At the r²SCAN level, HfTa5Mo6 intermetallic (Immm) shows a mean Bader charge (Hf) of 1.13 e, a mean Bader charge (Ta) of 0.52 e and a mean Bader charge (Mo) of -0.63 e.

According to r²SCAN+rVV10, lanthanum lead selenide (La2PbSe) (I41/amd) has a mean Bader charge (La) of 1.55 e, a mean Bader charge (Pb) of -1.69 e and a mean Bader charge (Se) of -1.42 e.

At the r²SCAN level, yttrium aluminum germanide (Y2Al2Ge3) (C2/m) shows a mean Bader charge (Y) of 1.64 e, a mean Bader charge (Al) of 1.61 e and a mean Bader charge (Ge) of -2.17 e.

At the r²SCAN level, HfPSe (Immm) shows a mean Bader charge (Hf) of 1.91 e, a mean Bader charge (P) of -0.93 e and a mean Bader charge (Se) of -0.98 e.

According to r²SCAN+rVV10, plutonium selenide (Pu2Se3) (Pnma) has a mean Bader charge (Pu) of 1.71 e and a mean Bader charge (Se) of -1.14 e.

At the r²SCAN+U level, barium copper tantalum oxide (Ba3CuTa2O9) (C2/m) shows a mean Bader charge (Ba) of 1.60 e, a mean Bader charge (Cu) of 1.28 e, a mean Bader charge (Ta) of 2.94 e and a mean Bader charge (O) of -1.33 e.

At the r²SCAN+U+rVV10 level, rubidium thallium manganese chloride (RbTl3Mn2Cl9) (P-3m1) shows a mean Bader charge (Rb) of 0.88 e, a mean Bader charge (Tl) of 0.79 e, a mean Bader charge (Mn) of 1.52 e and a mean Bader charge (Cl) of -0.70 e.

At the r²SCAN level, nickel indium arsenide (Ni3InAs) (Pbcm) shows a mean Bader charge (Ni) of -0.08 e, a mean Bader charge (In) of 0.50 e and a mean Bader charge (As) of -0.25 e.

At the r²SCAN+U level, CsLiNpO3 (Cmcm) shows a mean Bader charge (Cs) of 0.83 e, a mean Bader charge (Li) of 0.87 e, a mean Bader charge (Np) of 2.42 e and a mean Bader charge (O) of -1.38 e.

At the r²SCAN level, Ni5Zn4Al intermetallic (P4/mmm) shows a mean Bader charge (Ni) of -0.58 e, a mean Bader charge (Zn) of 0.23 e and a mean Bader charge (Al) of 1.95 e.

At the r²SCAN+rVV10 level, potassium plutonium selenide (K2PuSe3) (C2/m) shows a mean Bader charge (K) of 0.80 e, a mean Bader charge (Pu) of 1.85 e and a mean Bader charge (Se) of -1.15 e.

According to r²SCAN+U, manganese tin vanadium fluoride (MnSnVF6) (P-31c) has a mean Bader charge (Mn) of 1.64 e, a mean Bader charge (Sn) of 1.70 e, a mean Bader charge (V) of 1.62 e and a mean Bader charge (F) of -0.83 e.

According to r²SCAN, La2Ni3Ir (R-3m) has a mean Bader charge (La) of 1.23 e, a mean Bader charge (Ni) of -0.41 e and a mean Bader charge (Ir) of -1.24 e.

At the r²SCAN+rVV10 level, PtY4AsTe2 (P2/m) shows a mean Bader charge (Y) of 1.76 e, a mean Bader charge (Pt) of -2.30 e, a mean Bader charge (As) of -1.93 e and a mean Bader charge (Te) of -1.40 e.

At the r²SCAN level, yttrium vanadium manganese silicide (YVMnSi2) (I-4m2) shows a mean Bader charge (Y) of 1.67 e, a mean Bader charge (V) of 0.79 e, a mean Bader charge (Mn) of 0.13 e and a mean Bader charge (Si) of -1.29 e.

According to r²SCAN, Ho6Co2Al intermetallic (Immm) has a mean Bader charge (Ho) of 0.95 e, a mean Bader charge (Co) of -1.87 e and a mean Bader charge (Al) of -1.94 e.

According to r²SCAN, Ca3SeF3 (R-3) has a mean Bader charge (Ca) of 1.54 e, a mean Bader charge (Se) of -1.49 e and a mean Bader charge (F) of -0.88 e.

At the r²SCAN level, strontium copper sulfide (SrCu3S3) (P63/m) shows a mean Bader charge (Sr) of 1.53 e, a mean Bader charge (Cu) of 0.52 e and a mean Bader charge (S) of -1.03 e.

According to r²SCAN+rVV10, PdCsHCl6 (P-1) has a mean Bader charge (Cs) of 0.89 e, a mean Bader charge (Pd) of 1.05 e, a mean Bader charge (H) of 0.43 e and a mean Bader charge (Cl) of -0.39 e.

According to r²SCAN, lithium beryllium oxide (Li4BeO3) (Cc) has a mean Bader charge (Li) of 0.88 e, a mean Bader charge (Be) of 1.73 e and a mean Bader charge (O) of -1.75 e.

According to r²SCAN+rVV10, Sr3Ag2Bi3 intermetallic (Cmcm) has a mean Bader charge (Sr) of 1.38 e, a mean Bader charge (Ag) of -0.46 e and a mean Bader charge (Bi) of -1.07 e.

According to r²SCAN+rVV10, C22H16Cl2N6O4 (P-1) has a mean Bader charge (C) of 0.46 e, a mean Bader charge (H) of 0.19 e, a mean Bader charge (O) of -1.19 e, a mean Bader charge (N) of -1.32 e and a mean Bader charge (Cl) of -0.19 e.

At the r²SCAN+rVV10 level, cadmium gallium bromide (CdGa2Br6) (C2/c) shows a mean Bader charge (Cd) of 1.05 e, a mean Bader charge (Ga) of 0.97 e and a mean Bader charge (Br) of -0.50 e.

At the r²SCAN level, copper tin arsenide (CuSnAs) (P3m1) shows a mean Bader charge (Cu) of -0.01 e, a mean Bader charge (Sn) of 0.58 e and a mean Bader charge (As) of -0.58 e.

At the r²SCAN level, copper palladium platinum sulfide (CuPdPtS4) (Imma) shows a mean Bader charge (Cu) of 0.60 e, a mean Bader charge (Pd) of 0.55 e, a mean Bader charge (Pt) of 0.56 e and a mean Bader charge (S) of -0.43 e.

According to r²SCAN, Hf4AlC2 (Cmcm) has a mean Bader charge (Hf) of 1.46 e, a mean Bader charge (Al) of -1.37 e and a mean Bader charge (C) of -2.23 e.

According to r²SCAN+rVV10, C27H18Br2 (C2) has a mean Bader charge (C) of -0.03 e, a mean Bader charge (H) of 0.06 e and a mean Bader charge (Br) of -0.10 e.

According to r²SCAN+rVV10, C16H17BrO4 (P21) has a mean Bader charge (C) of 0.24 e, a mean Bader charge (H) of 0.06 e, a mean Bader charge (O) of -1.18 e and a mean Bader charge (Br) of -0.09 e.

According to r²SCAN, PrSn2 intermetallic (Cmmm) has a mean Bader charge (Pr) of 1.35 e and a mean Bader charge (Sn) of -0.68 e.

At the r²SCAN+rVV10 level, NbSeSCl2 (P-1) shows a mean Bader charge (Nb) of 1.81 e, a mean Bader charge (Se) of -0.09 e, a mean Bader charge (S) of -0.47 e and a mean Bader charge (Cl) of -0.62 e.

At the r²SCAN level, La5Ge2As (I4/mcm) shows a mean Bader charge (La) of 1.04 e, a mean Bader charge (Ge) of -1.66 e and a mean Bader charge (As) of -1.85 e.

At the r²SCAN level, iridium indium boride (Ir6In5B2) (P-62m) shows a mean Bader charge (Ir) of -0.74 e, a mean Bader charge (In) of 0.80 e and a mean Bader charge (B) of 0.23 e.